Simulation summary

Task: estimate the harmonic transition-state theory on optB88-vdW//rev-vdW-DF2 result for the reaction Ir(C2H4)2(acac)* → Ir(C2H4)(acac)* + C2H4* on Ir(211) precovered with 2.2 Si per nm² (1.82 nm² cell, acac: acetylacetonate) (remark: the same calculation in rev-vdW-DF2 missed its lab check on clean surfaces' barriers; an adsorbed state may be short-lived; only an estimate, as no saddle converged; may be too fast, as any rise to the separated fragments isn't counted).
Answer: log10 of the rate constant of the forward reaction in s⁻¹ at 200 °C 6.2, log10 of the rate constant of the forward reaction in s⁻¹ at 300 °C 7.3 and log10 of the rate constant of the forward reaction in s⁻¹ at 400 °C 8.1

Q: What does harmonic transition-state theory on r2SCAN+rVV10//rev-vdW-DF2 give for the reaction Sc(MeCp)3* + H* → Sc(MeCp)2* + MeCpH* on Al/Sc-terminated Al3Sc(111) precovered with 6.9 H per nm² (2.03 nm² cell, MeCpH: 1-methylcyclopentadiene) (remark: the same calculation in rev-vdW-DF2 missed its lab check on clean surfaces' barriers; the surface itself rearranges; the layer rearranges into a higher form than its reference, and a lower one may exist; the search may have missed a lower arrangement of the layer; the path may rise further; the barrier may be too low, as DFT didn't follow the whole path; only an estimate, as no saddle converged; may be too fast, as any rise to the separated fragments isn't counted)?
A: The log₁₀(k1/s⁻¹), forward step, per site with θ = 1 for each adsorbed reactant, T = 200 °C is -2.4, the log₁₀(k1/s⁻¹), forward step, per site with θ = 1 for each adsorbed reactant, T = 300 °C is 0.5 and the log₁₀(k1/s⁻¹), forward step, per site with θ = 1 for each adsorbed reactant, T = 400 °C is 2.5.

Q: What does harmonic transition-state theory on rev-vdW-DF2 give for the surface reaction WOF4_ad → WOF3_ad + F_ad on Si-terminated WSi2(112) (tetragonal phase) in the presence of 18.5 coadsorbed W per nm² (supercell area of 1.24 nm²) (remark: this method missed its lab check on clean surfaces' barriers; an adsorbed state may be short-lived; it may split as it lands; the layer is metastable; only an estimate, as no saddle converged; may be too fast, as any rise to the separated fragments isn't counted)?
A: The log10 of the rate constant of the forward reaction in s⁻¹ at 200 °C is 12.5, the log10 of the rate constant of the forward reaction in s⁻¹ at 300 °C is 12.6 and the log10 of the rate constant of the forward reaction in s⁻¹ at 400 °C is 12.6.

Q: What does harmonic transition-state theory on optB88-vdW//rev-vdW-DF2 give for the reaction H2* + O* → OH* + H* on Ru(10-15) precovered with 8.9 O per nm² (1.35 nm² cell) (remark: the same calculation in rev-vdW-DF2 missed its lab check on clean surfaces' barriers; the layer rearranges into a higher form than its reference, and a lower one may exist; the search may have missed a lower arrangement of the layer)?
A: The log₁₀(k1/s⁻¹), forward step, per site with θ = 1 for each adsorbed reactant, T = 200 °C is 6.9, the log₁₀(k1/s⁻¹), forward step, per site with θ = 1 for each adsorbed reactant, T = 300 °C is 7.8 and the log₁₀(k1/s⁻¹), forward step, per site with θ = 1 for each adsorbed reactant, T = 400 °C is 8.4.

Task: estimate the harmonic transition-state theory on RPBE//rev-vdW-DF2 result for the reaction Al(dmap)Cl* → Al(dmap)* + Cl* on Al-terminated NiAl(100) (dmap: 1-dimethylamino-2-propoxide).
Answer: log10 of the rate constant of the forward reaction in s⁻¹ at 200 °C 12.1, log10 of the rate constant of the forward reaction in s⁻¹ at 300 °C 12.3, log10 of the rate constant of the forward reaction in s⁻¹ at 400 °C 12.3 and log10 kb (s⁻¹ per site, unit coverages) at 300 °C 9.3

Q: What does harmonic transition-state theory on rev-vdW-DF2 give for scission of surface-bound Ti(NH2)(HI)I2 into surface-bound Ti(NH2)I2 and HI on the N/Ti termination of TiN(100) (remark: this method missed its lab check on barriers; a bond is so stretched that an adsorbate may be little more than its pieces; no saddle was found on the path)?
A: The log10 of the rate constant of the forward reaction in s⁻¹ at 200 °C is 12.1, the log10 of the rate constant of the forward reaction in s⁻¹ at 300 °C is 12.4 and the log10 of the rate constant of the forward reaction in s⁻¹ at 400 °C is 12.6.

Task: estimate the harmonic transition-state theory on rev-vdW-DF2 result for the reaction SiH2I2* → SiHI2* + H* on Ni/Si-terminated NiSi(111) precovered with 2.6 PF3 per nm² (1.16 nm² cell) (remark: this method missed its lab check on clean surfaces' barriers; it may split as it lands; the barrier may be too high, as the path starts above the reactants' lowest state; the layer rearranges into a higher form than its reference, and a lower one may exist).
Answer: log10 of the rate constant of the forward reaction in s⁻¹ at 200 °C 6.2, log10 of the rate constant of the forward reaction in s⁻¹ at 300 °C 7.2 and log10 of the rate constant of the forward reaction in s⁻¹ at 400 °C 7.9

Task: estimate the harmonic transition-state theory on optB88-vdW//rev-vdW-DF2 result for the reaction H2* + O* → OH* + H* on Al/Ru-terminated RuAl(110) (remark: the same calculation in rev-vdW-DF2 missed its lab check on barriers; DFT didn't follow the whole path).
Answer: log₁₀(k1/s⁻¹), forward step, per site with θ = 1 for each adsorbed reactant, T = 200 °C -1.0, log₁₀(k1/s⁻¹), forward step, per site with θ = 1 for each adsorbed reactant, T = 300 °C 1.4, log₁₀(k1/s⁻¹), forward step, per site with θ = 1 for each adsorbed reactant, T = 400 °C 3.1 and log10 kb (s⁻¹ per site, unit coverages) at 300 °C 2.9

Task: estimate the harmonic transition-state theory on rev-vdW-DF2 result for the reaction CH3CHCHC* → CH2CHCHC* + H* on Pt(111) (remark: this method missed its lab check on barriers; the barrier may be too low, as DFT didn't follow the whole path).
Answer: log10 of the rate constant of the forward reaction in s⁻¹ at 200 °C 6.4, log10 of the rate constant of the forward reaction in s⁻¹ at 300 °C 7.7, log10 of the rate constant of the forward reaction in s⁻¹ at 400 °C 8.5 and log10 kb (s⁻¹ per site, unit coverages) at 300 °C 6.4

Task: estimate the harmonic transition-state theory on rev-vdW-DF2 result for the reaction Mo(PhEt)* → Mo(cyclo[C(CHCH3)CHCHCHCHCH])* + H* on Mo(321) (PhEt: ethylbenzene) (remark: this method missed its lab check on barriers; an adsorbate's ring lies on the surface, and has nearly left its metal; the barrier may be too low, as DFT didn't follow the whole path).
Answer: log10 of the rate constant of the forward reaction in s⁻¹ at 200 °C 10.0, log10 of the rate constant of the forward reaction in s⁻¹ at 300 °C 10.6 and log10 of the rate constant of the forward reaction in s⁻¹ at 400 °C 11.0

Q: What does harmonic transition-state theory on optB88-vdW//rev-vdW-DF2 give for the elementary step Pt(CH3)2(CO)2* → Pt(CH2)(CH3)(CO)2* + H* on the Pt-precovered (17.7 per nm²) Si-terminated PtSi(011) surface, axes b < a < c (supercell area of 1.58 nm²) (remark: the same calculation in rev-vdW-DF2 missed its lab check on clean surfaces' barriers; an adsorbed state may be short-lived; it may split as it lands; the surface itself rearranges; only an estimate, as no saddle converged; may be too fast, as any rise to the separated fragments isn't counted)?
A: The log10 of the rate constant of the forward reaction in s⁻¹ at 200 °C is 6.8, the log10 of the rate constant of the forward reaction in s⁻¹ at 300 °C is 7.8 and the log10 of the rate constant of the forward reaction in s⁻¹ at 400 °C is 8.5.

Q: What does harmonic transition-state theory on RPBE//rev-vdW-DF2 give for the reaction H2O* + F* → HF* + OH* on Rh(111) precovered with 11.9 F per nm² (1.01 nm² cell) (remark: the barrier may be too low, as DFT didn't follow the whole path)?
A: The log₁₀(k1/s⁻¹), forward step, per site with θ = 1 for each adsorbed reactant, T = 200 °C is 6.0, the log₁₀(k1/s⁻¹), forward step, per site with θ = 1 for each adsorbed reactant, T = 300 °C is 7.2 and the log₁₀(k1/s⁻¹), forward step, per site with θ = 1 for each adsorbed reactant, T = 400 °C is 8.1.

Task: estimate the harmonic transition-state theory on RPBE//rev-vdW-DF2 result for the reaction dmap* → CH3CHCH2N(CH3)CH3* + O* on Al/Cu-terminated θ-CuAl2(101) (dmap: 1-dimethylamino-2-propoxide) (remark: the barrier may be too low, as DFT didn't follow the whole path).
Answer: log10 of the rate constant of the forward reaction in s⁻¹ at 200 °C 1.9, log10 of the rate constant of the forward reaction in s⁻¹ at 300 °C 3.9, log10 of the rate constant of the forward reaction in s⁻¹ at 400 °C 5.3 and log10 kb (s⁻¹ per site, unit coverages) at 300 °C -0.2

Task: estimate the harmonic transition-state theory on RPBE//rev-vdW-DF2 result for SiH3Cl(ads) → SiH2Cl(ads) + H(ads) on Si-terminated NbSi2(10-12), CH3O-precovered at 7.8 nm⁻² (supercell area of 1.53 nm²) (remark: the surface itself rearranges; an adsorbed state may be short-lived; it may split as it lands; the layer rearranges into a higher form than its reference, and a lower one may exist; the barrier may be far too high, as the top wasn't joined to the reactant; no saddle, as the path falls straight to the products; the reactant is unbound in this method, so this means little).
Answer: log10 of the rate constant of the forward reaction in s⁻¹ at 200 °C -8.6, log10 of the rate constant of the forward reaction in s⁻¹ at 300 °C -5.4 and log10 of the rate constant of the forward reaction in s⁻¹ at 400 °C -3.1

Q: What does harmonic transition-state theory on r2SCAN+rVV10//rev-vdW-DF2 give for the reaction Rh(cyclo[CCHCHCHCH])(C2H4)2* → Rh(C2H4)2* + cyclo[CCHCHCHCH]* on Si-terminated MnP-type RhSi(011) (axes b < a < c) (remark: the same calculation in rev-vdW-DF2 missed its lab check on barriers; an adsorbate's ring lies on the surface, and has nearly left its metal; the saddle has no imaginary mode on a rigid slab; the barrier may be too low, as DFT didn't follow the whole path)?
A: The log10 of the rate constant of the forward reaction in s⁻¹ at 200 °C is 2.3, the log10 of the rate constant of the forward reaction in s⁻¹ at 300 °C is 4.0 and the log10 of the rate constant of the forward reaction in s⁻¹ at 400 °C is 5.3.

Q: What does harmonic transition-state theory on r2SCAN+rVV10//rev-vdW-DF2 give for the reaction Hf(CH3O)(MeCp)2(CH3)(NH3)* → Hf(CH3O)(MeCp)2(CH3)(NH2)* + H* on Hf/N-terminated HfN(100) (remark: the same calculation in rev-vdW-DF2 missed its lab check on barriers; the barrier may be too low, as DFT didn't follow the whole path; the barrier may be far too high, as the path may not begin at the reactant's lowest pose)?
A: The log10 of the rate constant of the forward reaction in s⁻¹ at 200 °C is -10.1, the log10 of the rate constant of the forward reaction in s⁻¹ at 300 °C is -6.0, the log10 of the rate constant of the forward reaction in s⁻¹ at 400 °C is -3.1 and the log10 kb (s⁻¹ per site, unit coverages) at 300 °C is -8.6.

Task: estimate the harmonic transition-state theory on optB88-vdW//rev-vdW-DF2 result for the reaction TiF4* + SiH3* → TiF3* + SiH3F* on the Si/Ti-terminated Ti5Si3(0001) surface (remark: the same calculation in rev-vdW-DF2 missed its lab check on barriers; the program warned about an electronic state; only an estimate, as no saddle converged).
Answer: log₁₀(k1/s⁻¹), forward step, per site with θ = 1 for each adsorbed reactant, T = 200 °C 3.5, log₁₀(k1/s⁻¹), forward step, per site with θ = 1 for each adsorbed reactant, T = 300 °C 5.2, log₁₀(k1/s⁻¹), forward step, per site with θ = 1 for each adsorbed reactant, T = 400 °C 6.4 and log10 kb (s⁻¹ per site, unit coverages) at 300 °C 4.8

Q: What does harmonic transition-state theory on r2SCAN+rVV10//rev-vdW-DF2 give for Cl transfer to the surface (TaCl5* → TaCl4* + Cl*) on the Al-terminated Al3Ta(110) slab with a preadsorbed Ta layer of 17.9 atoms nm⁻² (supercell area of 1.4 nm²) (remark: the same calculation in rev-vdW-DF2 missed its lab check on clean surfaces' barriers; an adsorbed state may be short-lived; it may split as it lands; may be too fast, as any rise to the separated fragments isn't counted; further bonds break past the saddle)?
A: The log10 of the rate constant of the forward reaction in s⁻¹ at 200 °C is 12.5, the log10 of the rate constant of the forward reaction in s⁻¹ at 300 °C is 12.5 and the log10 of the rate constant of the forward reaction in s⁻¹ at 400 °C is 12.5.

Task: estimate the harmonic transition-state theory on rev-vdW-DF2 result for the reaction IrCl(CO)3* → Ir(CO)3* + Cl* on Si-terminated IrSi(011) (axes b < a < c) precovered with 3.8 N(CH3)2 per nm² (supercell area of 1.57 nm²) (remark: this method missed its lab check on clean surfaces' barriers; it may split as it lands; may be too fast, as any rise to the separated fragments isn't counted).
Answer: log10 of the rate constant of the forward reaction in s⁻¹ at 200 °C 11.8, log10 of the rate constant of the forward reaction in s⁻¹ at 300 °C 11.8 and log10 of the rate constant of the forward reaction in s⁻¹ at 400 °C 11.9

Q: What does harmonic transition-state theory on rev-vdW-DF2 give for CH3NH* → CH3N* + H* on the Mo/Si-terminated (110) surface of tetragonal MoSi2 (remark: this method missed its lab check on barriers)?
A: The log10 of the rate constant of the forward reaction in s⁻¹ at 200 °C is 4.5, the log10 of the rate constant of the forward reaction in s⁻¹ at 300 °C is 6.1, the log10 of the rate constant of the forward reaction in s⁻¹ at 400 °C is 7.2 and the log10 kb (s⁻¹ per site, unit coverages) at 300 °C is 0.0.

Q: What does harmonic transition-state theory on RPBE//rev-vdW-DF2 give for the elementary step *SiH3N(CH3)2 → *SiH2N(CH3)2 + *H on Si-terminated C54-TiSi2(111) in the presence of 3.7 preadsorbed N(CH3)2 per nm² (supercell area of 1.36 nm²) (remark: an adsorbed state may be short-lived; it may split as it lands; the layer rearranges into a higher form than its reference, and a lower one may exist; may be too fast, as any rise to the separated fragments isn't counted; the reactant is unbound in this method, so this means little)?
A: The log10 of the rate constant of the forward reaction in s⁻¹ at 200 °C is -3.2, the log10 of the rate constant of the forward reaction in s⁻¹ at 300 °C is -0.9 and the log10 of the rate constant of the forward reaction in s⁻¹ at 400 °C is 0.7.

Task: estimate the harmonic transition-state theory on RPBE//rev-vdW-DF2 result for dissociation of adsorbed AlCl3 into AlCl2* and Cl* on the Al/Rh-terminated (110) surface of RhAl at a Cl precoverage of 5.9 nm⁻² (supercell area of 1.01 nm²) (remark: an adsorbed state may be short-lived; the saddle has no imaginary mode on a rigid slab; the layer rearranges into a higher form than its reference, and a lower one may exist; may be too fast, as any rise to the separated fragments isn't counted; the reactant is unbound in this method, so this means little).
Answer: log10 of the rate constant of the forward reaction in s⁻¹ at 200 °C 7.6, log10 of the rate constant of the forward reaction in s⁻¹ at 300 °C 8.5 and log10 of the rate constant of the forward reaction in s⁻¹ at 400 °C 9.2

Q: What does harmonic transition-state theory on r2SCAN+rVV10//rev-vdW-DF2 give for the reaction Al(CH3CH(CH2)CH3)3Cl* → Al(CH3CH(CH2)CH3)2Cl* + CH3CH(CH2)CH3* on Al/Cu-terminated η2-CuAl(001) (axes b < c < a) (remark: the same calculation in rev-vdW-DF2 missed its lab check on barriers)?
A: The log10 of the rate constant of the forward reaction in s⁻¹ at 200 °C is 4.2, the log10 of the rate constant of the forward reaction in s⁻¹ at 300 °C is 5.8, the log10 of the rate constant of the forward reaction in s⁻¹ at 400 °C is 6.9 and the log10 kb (s⁻¹ per site, unit coverages) at 300 °C is -1.5.

Task: estimate the harmonic transition-state theory on RPBE//rev-vdW-DF2 result for the reaction ZrCl4* + H* → ZrCl3* + HCl* on Al-terminated D023-ZrAl3(110).
Answer: log₁₀(k1/s⁻¹), forward step, per site with θ = 1 for each adsorbed reactant, T = 200 °C -9.5, log₁₀(k1/s⁻¹), forward step, per site with θ = 1 for each adsorbed reactant, T = 300 °C -5.3, log₁₀(k1/s⁻¹), forward step, per site with θ = 1 for each adsorbed reactant, T = 400 °C -2.3 and log10 kb (s⁻¹ per site, unit coverages) at 300 °C 10.1

Q: What does harmonic transition-state theory on rev-vdW-DF2 give for the reaction Cu(P(CH3)3)(Cp)* → Cu(P(CH3)3)* + (Cp)* on Cu(111) (remark: this method missed its lab check on barriers; no saddle, as the path falls straight to the products)?
A: The log10 of the rate constant of the forward reaction in s⁻¹ at 200 °C is 11.6, the log10 of the rate constant of the forward reaction in s⁻¹ at 300 °C is 11.7, the log10 of the rate constant of the forward reaction in s⁻¹ at 400 °C is 11.7, the log10 kb (s⁻¹ per site, unit coverages) at 300 °C is 9.6 and the log₁₀ of the surface reaction probability per collision from the gas phase at 300 °C is 0.0.

Task: estimate the harmonic transition-state theory on RPBE//rev-vdW-DF2 result for the reaction Co(iPr-amd)2* → Co(CH3CH(CH2)NC(CH3)NCH(CH3)CH3)(iPr-amd)* + H* on Co/Si-terminated CoSi(100) precovered with 5.1 Cl per nm² (1.56 nm² cell, iPr-amd: N,N'-diisopropylacetamidinate) (remark: includes a transfer of charge that depends on the cell, and is probably overstated; the surface itself rearranges; the layer rearranges into a higher form than its reference, and a lower one may exist; may be too fast, as any rise to the separated fragments isn't counted; may be bound too weakly, as this method favours another spin).
Answer: log10 of the rate constant of the forward reaction in s⁻¹ at 200 °C -50.8, log10 of the rate constant of the forward reaction in s⁻¹ at 300 °C -40.6 and log10 of the rate constant of the forward reaction in s⁻¹ at 400 °C -33.5

Q: What does harmonic transition-state theory on rev-vdW-DF2 give for the reaction Al(CH3CH(CH2)CH3)(EtCp)* → Al(CH3CH(CH2)CH3)* + (EtCp)* on Al-terminated Ni2Al3(10-11) (remark: this method missed its lab check on barriers; an adsorbate's ring lies on the surface, and has nearly left its metal; no saddle, as the path falls straight to the products)?
A: The log10 of the rate constant of the forward reaction in s⁻¹ at 200 °C is 10.9, the log10 of the rate constant of the forward reaction in s⁻¹ at 300 °C is 11.3 and the log10 of the rate constant of the forward reaction in s⁻¹ at 400 °C is 11.6.

Task: estimate the harmonic transition-state theory on RPBE//rev-vdW-DF2 result for the transformation of surface-bound Mo(NH3)I2 into surface-bound Mo(NH2)(HI)I on the Mo/N-terminated (001) facet of β-phase Mo2N (remark: the barrier may be far too high, as the path may not begin at the reactant's lowest pose; only an estimate, as no saddle converged).
Answer: log10 of the rate constant of the forward reaction in s⁻¹ at 200 °C -10.6, log10 of the rate constant of the forward reaction in s⁻¹ at 300 °C -6.3, log10 of the rate constant of the forward reaction in s⁻¹ at 400 °C -3.2 and 300 °C reverse rate constant, log10(k/s⁻¹) 2.8

Task: estimate the harmonic transition-state theory on RPBE//rev-vdW-DF2 result for the reaction CoCp(CO)2* + O* → Co(CO)2* + cyclo[CH(O)CHCHCHCH]* on Co(0001) (remark: the path may rise further; a lower path, on which other bonds change too, may exist; only an estimate, as no saddle converged).
Answer: log₁₀(k1/s⁻¹), forward step, per site with θ = 1 for each adsorbed reactant, T = 200 °C -24.5, log₁₀(k1/s⁻¹), forward step, per site with θ = 1 for each adsorbed reactant, T = 300 °C -18.2, log₁₀(k1/s⁻¹), forward step, per site with θ = 1 for each adsorbed reactant, T = 400 °C -13.7 and log10 kb (s⁻¹ per site, unit coverages) at 300 °C -7.2

Q: What does harmonic transition-state theory on r2SCAN+rVV10//rev-vdW-DF2 give for the dissociation of adsorbed Si3H8 to adsorbed SiH3SiH2 and SiH3 on Si-terminated HfSi(210) (lattice constants b < c < a) (remark: the same calculation in rev-vdW-DF2 missed its lab check on barriers; an adsorbate has partly split)?
A: The log10 of the rate constant of the forward reaction in s⁻¹ at 200 °C is 11.9, the log10 of the rate constant of the forward reaction in s⁻¹ at 300 °C is 12.0, the log10 of the rate constant of the forward reaction in s⁻¹ at 400 °C is 12.1 and the log10 kb (s⁻¹ per site, unit coverages) at 300 °C is 6.4.

Task: estimate the harmonic transition-state theory on r2SCAN+rVV10//rev-vdW-DF2 result for H transfer to the surface (SiH2Cl2* → SiHCl2* + H*) on the Si-terminated TaSi2(10-12) slab with a preadsorbed I layer of 6.5 atoms nm⁻² (supercell area of 1.53 nm²) (remark: the same calculation in rev-vdW-DF2 missed its lab check on clean surfaces' barriers; the surface itself rearranges; an adsorbed state may be short-lived; it may split as it lands; the barrier may be too high, as the path starts above the reactants' lowest state; the layer rearranges into a higher form than its reference, and a lower one may exist; the search may have missed a lower arrangement of the layer).
Answer: log10 of the rate constant of the forward reaction in s⁻¹ at 200 °C -19.1, log10 of the rate constant of the forward reaction in s⁻¹ at 300 °C -13.7 and log10 of the rate constant of the forward reaction in s⁻¹ at 400 °C -9.9

Q: What does harmonic transition-state theory on optB88-vdW//rev-vdW-DF2 give for the ligand-dissociation step Ni(CH3N(CH2)CH2CH(CH3)O)* ⟶ Ni* + CH3N(CH2)CH2CH(CH3)O* at the Ni(111) surface (remark: the same calculation in rev-vdW-DF2 missed its lab check on barriers; DFT didn't follow the whole path)?
A: The log10 of the rate constant of the forward reaction in s⁻¹ at 200 °C is 4.7, the log10 of the rate constant of the forward reaction in s⁻¹ at 300 °C is 5.9, the log10 of the rate constant of the forward reaction in s⁻¹ at 400 °C is 6.8 and the log10 kb (s⁻¹ per site, unit coverages) at 300 °C is 9.1.